Simulation summary

Crystal & Symmetry & Case & Method & Result \\
\hline
orthorhombic Bi2SnRh3 & Cmcm & Mössbauer signal from 119Sn nuclei & r²SCAN & tin isomer shift referenced to SnO2 or CaSnO3 1.79 mm/s; Sn quadrupole splitting -0.57 mm/s; electric field gradient (EFG) Vzz at tin nuclei 6.81 ×10²¹ V/m²; EFG asymmetry parameter η at the Sn site 0.07 \\
NaBaGaSe3 & Pnma & - & r2SCAN+rVV10 shifted to the HSE06 gap & index of refraction along a at a wavelength of 589 nm 2.43; b-axis refractive index at 589 nm 2.35; c-axis refractive index at 589 nm 2.45 \\
Sc2PtGa & P21/m & - & r²SCAN & R at λ = 450 nm 42 %; R at λ = 550 nm 49 %; R at λ = 633 nm 57 %; R at λ = 650 nm 58 % \\
rhombohedral GaYSe2 & R-3m & - & r2SCAN+rVV10 & Y 4d orbital occupancy per atom 1.8; Ga 4s orbital occupancy per atom 1.9; occupied Ga 4s band center relative to the valence band maximum -4.46 eV; Ga 4p orbital occupancy per atom 1.0; Se 4p orbital occupancy per atom 4.6; occupied Se 4p band center relative to the valence band maximum -3.52 eV \\
C12H14Cl2 & P21/c & - & r2SCAN+rVV10 & energy above the convex hull 140 meV per atom; cohesive energy per atom 4.65 eV per atom; density 1.49 g/cc \\
CsGaBP2O8(OH) & P21/c & - & r²SCAN & energy above the convex hull 0.0 meV per atom; cohesive energy per atom 5.28 eV per atom; density 3.67 g/cc \\
SrMgAu2Zn2 & P-3m1 & - & r²SCAN & width of the hyperbolic region 0.16 eV; average interband dielectric loss factor ε″ over the 800–2500 nm band 20 \\
Cs2PtHg & P-3m1 & - & r²SCAN & calculated band gap including spin-orbit coupling 0.00 eV \\
triclinic W3AlO8 & P-1 & - & r2SCAN+U & heat of formation -2.28 eV per atom \\
triclinic C26H20N2S6 & P-1 & - & r2SCAN+rVV10 & S 3p orbital occupancy per atom 4.0; occupied S 3p band center relative to the valence band maximum -2.89 eV \\
Sr2CaPdPt8 & R-3m & - & r²SCAN & interband part of Im ε(ω) at a photon energy of 3 eV 10; interband part of Im ε(ω) at a photon energy of 5 eV 5.4 \\
tetragonal AlGaMnSe4 & I-4 & - & r2SCAN+rVV10 & basal-plane hole effective mass 2.1 mₑ; hole effective mass along the c axis 1.6 mₑ \\
hexagonal Mn6LuGe6 & P6/mmm & - & r²SCAN & Ge 4s orbital occupancy per atom 1.4; occupied Ge 4s band center relative to the Fermi level -9.01 eV; Ge 4p orbital occupancy per atom 2.9; occupied Ge 4p band center relative to the Fermi level -3.60 eV \\
rhombohedral Y4P2Se & R-3m & - & r2SCAN+rVV10 & heat of formation -1.70 eV per atom \\
rhombohedral CuRh2Ba & R-3m & - & r²SCAN & Ba 5p orbital occupancy per atom 6.0; occupied Ba 5p band center relative to the Fermi level -13.35 eV; Rh 4d orbital occupancy per atom 8.5; occupied Rh 4d band center relative to the Fermi level -2.19 eV; Cu 3d orbital occupancy per atom 9.7; occupied Cu 3d band center relative to the Fermi level -2.59 eV \\
rhombohedral UPa3O8 & R-3m & - & r²SCAN & D(EF) with spin-orbit interaction 0.69 per eV per atom \\
triclinic Ti2ScLi3S6 & P-1 & - & r²SCAN & splitting between the top valence band and the next same-spin band 0.00 eV \\
triclinic C16H20Br4CdN6O8 & P-1 & - & r2SCAN+SOC & valence-band spin-splitting energy 0.00 meV; linear spin-splitting coefficient for holes 0.00 eV Å; spin splitting of the conduction band 0.00 meV; spin-splitting parameter α of the conduction band 0.00 eV Å \\
monoclinic La4SbSeS2 & P2/m & - & r2SCAN+rVV10 & La 5d orbital occupancy per atom 2.1; La 4f orbital occupancy per atom 0.2; occupied La 4f band center relative to the Fermi level -2.24 eV; Sb 5s orbital occupancy per atom 1.4; occupied Sb 5s band center relative to the Fermi level -9.25 eV; Sb 5p orbital occupancy per atom 3.7 \\
orthorhombic AgB3O5 & Pna2_1 & - & r²SCAN & Ag 4d orbital occupancy per atom 9.9; occupied Ag 4d band center relative to the valence band maximum -1.51 eV; B 2p orbital occupancy per atom 1.1; occupied B 2p band center relative to the valence band maximum -6.25 eV; O 2p orbital occupancy per atom 4.9; occupied O 2p band center relative to the valence band maximum -4.34 eV \\
orthorhombic AgLaSrTeSe2 & Cmcm & - & r2SCAN+SOC & SOC-corrected r2SCAN band gap 1.56 eV \\
trigonal Sn3Ga3Au4 & P3m1 & - & r²SCAN & interband part of Im ε(ω) at a photon energy of 3 eV 9.6; interband part of Im ε(ω) at a photon energy of 5 eV 4.4 \\
monoclinic Fe6MnBa7F34 & C2/m & - & r2SCAN+U & F 2p orbital occupancy per atom 5.8; occupied F 2p band center relative to the valence band maximum -4.12 eV \\
Li2BeGeSe4 & I-4 & - & r²SCAN & heat of formation -0.93 eV per atom \\
monoclinic C13H9N3O2 & P2_1 & - & r2SCAN+rVV10 & stiffness matrix element C44 7.1 GPa; stiffness matrix element C55 9.6 GPa; stiffness matrix element C66 6.0 GPa; stiffness matrix element C15 0.2 GPa; stiffness matrix element C25 1.4 GPa; stiffness matrix element C35 2.9 GPa \\
cubic RuTcTi2 & Fm-3m & - & r²SCAN & Ti 3d orbital occupancy per atom 2.8; occupied Ti 3d band center relative to the Fermi level -1.95 eV; Tc 4d orbital occupancy per atom 6.3; occupied Tc 4d band center relative to the Fermi level -1.87 eV; Ru 4d orbital occupancy per atom 7.4; occupied Ru 4d band center relative to the Fermi level -2.44 eV \\
ZrNb2B4 & Immm & - & r²SCAN & modulus of rigidity 218 GPa; Young modulus 512 GPa; Poisson's ratio (μ) 0.17; density 6.96 g/cc; bulk modulus of elasticity 262 GPa; universal anisotropic index 0.11 \\
monoclinic YCr4Cm3O12 & Pm & - & r2SCAN+U & volume per atom 11.4 A^3/atom \\
monoclinic Sn2RuLa4 & C2/m & - & r²SCAN & heat of formation -0.68 eV per atom \\
cubic GaRh2Mg & Fm-3m & - & r²SCAN & unscreened Drude plasma energy 6.04 eV; lowest plasmon energy ħω_pl 18.70 eV; LSPR quality factor −ε′/ε″ (λ = 633 nm) 0.09; total solar absorptance of an opaque surface 42 %; VLT (10 nm film) 30 %; average interband dielectric loss factor ε″ over the 800–2500 nm band 15 \\
triclinic C24H24MnN6O8S2 & P-1 & - & r2SCAN+rVV10 & net spin moment 0.08 μB/atom \\
Li2Co(CO3)(SO4) & P21/m & - & r2SCAN+U & electric field gradient (EFG) Vzz at lithium nuclei 0.154 ×10²¹ V/m²; EFG asymmetry parameter η at the Li site 0.79; abs(CQ) for Li 0.149 MHz; frequency of the uppermost Li NQR line 0.082 MHz; electric field gradient (EFG) Vzz at cobalt nuclei -9.79 ×10²¹ V/m²; EFG asymmetry parameter η at the Co site 0.09 \\